Computed values

compound	symmetry	system	functional	computed band gap [eV]
CS2	P42/mnm	at 2 GPa	LDA	1.51